Calculated properties

Zr2LaKO6 [#25]; PBE; average volume per atom 14.5 Å3/atom
TaRuRhCo [Pmmm], at 2.5 GPa; LDA; electronic DOS in a window of about ±0.2 eV centered on the Fermi energy 0.953 states/eV per atom; ⟨v_F⟩ 3.727 10⁵ m/s
TeSnO4 [#65]; PBEsol; average volume per atom 13.3 Å3/atom
HfS3 [P21/m], -2% uniaxial strain along [001]; HSE06@PBE; calculated energy band gap 2.00 eV; vs experimental value: unstrained HfS3 (ZrSe3 type, P21/m): optical gap 2.8 eV (optical absorption)
GaNaSeTe, two-dimensional structure, same cell size and shape as InGaSeTe; PBEsol; average nearest-neighbour interatomic distance 2.735 Å; geometric thickness (center to center of the outermost atoms) 5.958 Å; mean bond length between the Na site and its 4 nearest neighbours 2.876 Å
SnMgN2 [#156]; LDA; ΔE_f -0.49 eV per atom
AlB2-type VB2 [P6/mmm]; r2SCAN; electronic DOS in a window of about ±0.2 eV centered on the Fermi energy 0.381 states/eV per atom; ⟨v_F⟩ 5.106 10⁵ m/s
TaNbP2 [#187], uniaxial strain ε = -3% along [1-100]; LDA; electronic DOS in a window of about ±0.2 eV centered on the Fermi energy 0.173 states/eV per atom; ⟨v_F⟩ 3.416 10⁵ m/s